Formula	Symmetry	Case	Functional	Remark	Result
W4Se5Te3	P3m1	P substituting for Se (site 3 of 5), 6.67% P	vdW-DF-C09	-	calculated occupied-unoccupied gap 0.000 eV
La3SbO3	No. 2	point defect Si(Sb), site fraction 1/4	r2SCAN meta-GGA	-	calculated occupied-unoccupied gap 0.000 eV
In3Ga2Sb5	No. 22	point defect Sn(Sb) (site 3 of 3), site fraction 1/15	DFT-LDA	-	calculated occupied-unoccupied gap 0.000 eV
GaBiO4	No. 65	-	MS-B86bl	doubtful: the k-points may have missed a band edge, or a crossing of bands	calculated occupied-unoccupied gap 0.118 eV
CsLi2BiBr6	No. 148	point defect Ni(Li), site fraction 1/6	HSE06 hybrid DFT	-	calculated occupied-unoccupied gap 1.415 eV; total spin magnetic moment of the cell 1 μ_B; largest on-site spin moment 0.959 μ_B
Ga3BN3P	P3m1	neutral B-on-P antisite, 32-atom cell	DFT (PBEsol)	doubtful: the moment doesn't fit the electron count, so bands are partly filled on this k-mesh	calculated occupied-unoccupied gap 0.000 eV
thortveitite-type In2Ge2O7	-	point defect Ir(In), site fraction 1/6	HSE06 hybrid DFT	-	calculated occupied-unoccupied gap 1.916 eV
LaSe2	No. 28	-	DFT (PBEsol)	-	calculated occupied-unoccupied gap 0.000 eV
SrMoF6	No. 149	-	LC-ωPBE	-	calculated occupied-unoccupied gap 8.566 eV; largest on-site spin moment 1.302 μ_B
Pb2Sn4S3Se3	No. 164	point defect Te(Se) (next to 6 Sn), site fraction 1/9	AM05	-	calculated occupied-unoccupied gap 0.000 eV
BaSi2	No. 212	point defect Cr(Si), site fraction 1/16	TM	-	calculated occupied-unoccupied gap 0.000 eV
HgZn4S2Te3	No. 160	-	rMS-RPBEl	-	calculated occupied-unoccupied gap 0.000 eV